Within DFT (PBEsol), Na₂HgSe₂ (I4/mmm) is found to have a softest optical mode frequency at q = 0 (negative if unstable) of -31.65 cm-1.